3C-SiC (F-43m) with Te on 3.12% of the C sites (1.5×10²¹ cm⁻³), periodic array of neutral dopants, at the undoped r2SCAN lattice, no spin-orbit coupling
functional: r2SCAN
remark: not checked against measurements
E(lowest split CBM level, doped) − E_CBM(undoped): -0.771 eV
spectral weight of the lowest level of the split conduction band edge: 31 %
shift with doping of the next-to-lowest level of the split conduction band minimum (CBM): 0.049 eV
spectral weight of the second-lowest level formed by splitting of the conduction band edge E_c: 66 %

aqueous complexation of [Ru(H₂O)₆]³⁺ with the dianion C₅H₇NO₄²⁻ yielding [Ru(C₅H₈NO₄)(OH)(H₂O)₃]⁺ plus 2 H₂O, ligand, in any protonation state: L-glutamate
functional: r²SCAN-D4/SMD//B3LYP-D4 with 12 explicit outer waters
remark: the same calculation in ωB97M-V/SMD missed its lab check; the method's mean absolute error on like measurements is 1.9 log units
log stability constant (log₁₀ K) at 25 °C: 20.2

Si(111) with one H on each top Si atom, etch step (*Si)3SiF + HF(g) → (*Si)2SiF2 + *SiH (HF breaking the Si-Si back bond), 1.15 nm² cell
functional: r²SCAN+rVV10
remark: this method missed its lab check on barriers
activation energy from the adsorbed state: 1.75 eV
apparent activation barrier relative to the separated reactants: 1.46 eV
activation barrier in the reverse direction: 2.11 eV

OH-terminated amorphous SiO₂ (4.1 OH nm⁻²), reaction O-H* + Ru(EtCp)2 → O-Ru(EtCp)* + EtCpH (Ru(EtCp)2 = bis(ethylcyclopentadienyl)ruthenium) at a full inhibitor layer of 2,2,6,6-tetramethyl-3,5-heptanedione (enol) (bound by Hthd + OH* → C11H19O2* + H2O; 1.4 per nm²), less one molecule per cell,, 1.45 nm² cell, gas at 10 Pa
functional: transition-state theory on rev-vdW-DF2//r²SCAN+rVV10
remark: not checked against measurements; one patch of a glass that a learned potential made; the product can fall back, so it assumes a further step that takes 1 s; the slab has a lower form; with estimated vibrations
log10 of the net rate per site in s⁻¹ at 150 °C, ignoring competing reactions: -11.6
log10 of the net rate per site in s⁻¹ at 250 °C, ignoring competing reactions: -12.1
log10 of the net rate per site in s⁻¹ at 350 °C, ignoring competing reactions: -12.4

amorphous In-Ga-Zn oxide (In:Ga:Zn = 5:1:3), O atom (bonded to 2 In, 1 Ga and 1 Zn at 1.92 to 2.28 Å), defect-free, quenched sample 1
functional: r²SCAN with semicore states
remark: such values missed their lab check; a learned potential made the glass
oxygen-17 quadrupolar coupling C_Q: -1.82 MHz

intermediate IM1 of aqueous-phase Si-N bond hydrolysis facilitated by H₃PO₄ in the Si3N4 model cluster Si(NH₂)₃-NHSiF₃, 3 further explicit waters, etchant at 1 mol/L, associative path; at this point: adduct
functional: B3LYP-D4/C-PCM
Si-N bond distance (bond to the leaving group): 1.747 Å
new Si–O bond length: 1.909 Å
new bond–leaving group bond angle: 87 degrees

amorphous InGaZnO4 of low density (5.24 g/cm³), O atom (bonded to 2 Ga and 1 Zn; 3.33 Å from the defect) at an O vacancy holding one H (charge +1; as H on metal; the missing O was bonded to 1 In, 1 Ga and 1 Zn; nearest metals In at 2.1 Å, Zn at 2.4 Å, Ga at 3.3 Å, In at 3.5 Å and Zn at 3.7 Å)
functional: HSE06 on r²SCAN geometries
remark: such values missed their lab check; a learned potential made the glass; includes a lasting rearrangement of the glass
oxygen-17 quadrupolar coupling C_Q: 5.39 MHz

Ir(111) (clean surface), surface Ir atom (bonded to 9 Ir, and to Ta of the adsorbate; 0.1 Å above the adsorbate-free surface's top heavy atom) beside intact adsorbed Ta(NMe2)5, coverage 0.98 per nm²
functional: r²SCAN+rVV10
remark: partly dissociated, with a bond stretched by over 18%
shortest Ir–Ir bond: 2.68 Å
longest Ir-Ir bond distance: 2.82 Å
substrate–adsorbate bond distance d(Ir–Ta): 2.71 Å

HfO₂ in space group Pca2₁ (No. 29), (001) film at +1% biaxial strain, uniform polarization reversal through the tetragonal structure
functional: r²SCAN+rVV10
transition-state volume per cation: 33.68 Å^3
calculated bandgap energy (at the transition state): 5.28 eV

two-atom system of uncharged O and Ca in free space, lowest electronic state found, spin-unrestricted
functional: scalar-relativistic r²SCAN
2M_S at R = 0.1 Å: 2
2M_S at R = 0.5 Å: 2
2M_S at R = 0.6 Å: 2
2M_S at R = 0.8 Å: 0.00
2M_S at R = 0.9 Å: 0.00
2M_S at R = 1 Å: 0.00

Ge-doped β-Ga₂O₃ (C2/m, 2.5% of Ga sites substituted, 9.5×10²⁰ cm⁻³), periodic array of neutral dopants, site beside 4 O, at the undoped r2SCAN lattice, site symmetry m, no spin-orbit coupling
functional: r2SCAN
remark: not checked against measurements; another form is close in energy, and other methods may prefer it
shift of the valence band maximum on doping, referenced to the host atomic cores: -0.031 eV
Bloch character retained by the valence band edge: 97 %
projection of the VBM state onto Ge: 0.0 %
dopant-induced CB edge shift (host-core reference): -0.104 eV
conduction-band-edge spectral weight after doping: 99 %
Ge character of the CBM: 2.4 %

O⁻ + OsO⁺ ion-pair channel of gas-phase OsO₂ under electron impact
functional: ωB97M-V//ωB97X-D3(BJ)
remark: not checked against measurements; a ground state's spin is unsure
thermodynamic threshold (T = 0 K): 13.77 eV

La/N co-doped CaTiO₃ perovskite (1 La replacing Ca and 1 N replacing O per 8 f.u.), lowest arrangement found, stress-free, space group P1, pseudocubic axes a ≤ b ≤ c
functional: PBEsol
remark: not checked against measurements; functionals disagree on how polar it is; includes local shifts around the defects
mean Ti polar displacement ⟨u_a⟩: 0.016 Å
mean Ti polar displacement along the b axis: 0.039 Å
average c-axis polar displacement of titanium atoms: 0.015 Å

anatase TiO₂, Sn_{Ti} center, charge +1, spin 1/2, about C2v symmetry
functional: PBEsol on HSE06 geometries
summed spin population Σρ(O): 1.06 electrons
summed spin population Σρ(Sn): 0.00 electrons
summed spin population Σρ(Ti): -0.06 electrons

two-atom system of uncharged B and Bi in free space, lowest electronic state found, spin-unrestricted
functional: scalar-relativistic Hartree-Fock
remark: unlike r2SCAN's
2M_S at R = 1.6 Å: 2

the aqueous cleavage of the Si-N bond of Si(CH2SiH3)(OH)2-NHSiH3 (a cluster model of SiCN) by F⁻, 3 further explicit waters, etchant at 1 mol/L, associative path
functional: r²SCAN-D4/SMD//B3LYP-D4
remark: this method missed its lab check; ωB97M-V's Si-N barriers are far below those from measured etch rates
ΔG‡(25 °C, largest rise from reactants or any earlier minimum): 64.0 kJ mol⁻¹
lg(k/s⁻¹) per bond from Eyring theory at 25 °C and c(etchant) = 1 mol/L: 1.6

amorphous In-Zn oxide (In:Zn = 2:1), In atom (neighbours O at 2.11, 2.14 and 2.19 Å; H at 1.91 Å; nearest metal Zn at 3.06 Å; 1.91 Å from the defect) with the most spin in its sphere at an O vacancy holding one H (charge 0; as H on metal; the missing O was bonded to 3 In; nearest metals In at 2.0 Å, In at 2.0 Å, In at 2.7 Å, In at 3.4 Å and In at 3.5 Å)
functional: r2SCAN
remark: not checked against measurements; a learned potential made the glass; it may ionize in a larger cell; this method's Ga and In couplings were 30 to 70% too small in two measured radicals; the isotropic part lacks core polarization; this form is never the stable one in HSE06
isotropic hyperfine interaction with the indium-115 nucleus: 2435 MHz
A_min(¹¹⁵In) (hyperfine principal value of smallest magnitude): 2348 MHz
¹¹⁵In hyperfine coupling tensor principal component (intermediate in magnitude): 2350 MHz
principal value of A(¹¹⁵In) with the largest magnitude: 2607 MHz

W(110) with 3.5 Cl/nm² on the terrace, etch step *WOCl2 + *Cl → WOCl3(g) (the W is an adatom, and takes Cl from the terrace), 1.13 nm² cell
functional: RPBE//r²SCAN+rVV10
remark: not checked against measurements; the open-shell product is less sure; the product is barely a minimum
energy to desorb the gaseous product: 2.85 eV

gaseous BiH3, name: bismuth trihydride
functional: ωB97X-D3(BJ)
Bi–H interatomic distance (central atom to ligand): 1.776 Å
∠H–Bi–H: 91 degrees

bare Ru(0001) slab, reaction HfCl4 → HfCl3* + Cl* at a full inhibitor layer of pentanenitrile (bound by BuCN → C5H8N* + ½ H2; 2.5 per nm²), less one molecule per cell,, 1.57 nm² cell
functional: r²SCAN+rVV10
remark: other bonds change too
transition-state Hf–Cl distance (reacting atoms): 2.93 Å
transition-state Cl–Ru distance (reacting atoms): 2.85 Å

(110) surface of MgF₂, reaction Mg* + 2 F* + SiI4(g) → Mg vacancy + MgFI(g) + SiFI3(g) at a top Mg atom (originally bonded to 5 F), 1.58 nm² cell
functional: ωB97M-V//r²SCAN+rVV10
remark: r2SCAN+rVV10 missed its lab check on which materials etch
overall reaction energy per atom removed: 5.09 eV

two-atom system of uncharged N and W in free space, lowest electronic state found, positive if the W end is positive
functional: scalar-relativistic r²SCAN
dipole moment μ at an interatomic distance of 0.2 Å: -1.05 D
dipole moment μ at an interatomic distance of 0.25 Å: -1.45 D
dipole moment μ at an interatomic distance of 0.3 Å: -2.01 D
dipole moment μ at an interatomic distance of 0.35 Å: -2.20 D
dipole moment μ at an interatomic distance of 0.4 Å: -1.72 D
dipole moment μ at an interatomic distance of 0.45 Å: -1.36 D

α-Al₂O₃ (surface orientation (0001), no adsorbates), ordered monolayer of the carboxylic acid C7H6O2 (R-COOH → RCOO* + H*, R = phenyl, H* on a surface anion), 3.41 molecules per nm², 2 per cell
functional: rev-vdW-DF2
mean molecule–substrate bond count: 1.5 per molecule
mean molecule–substrate oxygen–aluminum bond distance: 1.84 Å

Al(N(CH₃)₂)3(ad) + CoCl₂(ad) → Al(N(CH₃)₂)3Cl(ad) + CoCl(ad) on CoAl(110) (Al/Co-terminated)
functional: RPBE//rev-vdW-DF2
remark: this method puts whole depositions too far uphill; the program warned about an electronic state
ΔE of reaction with adsorbates at infinite separation: 0.12 eV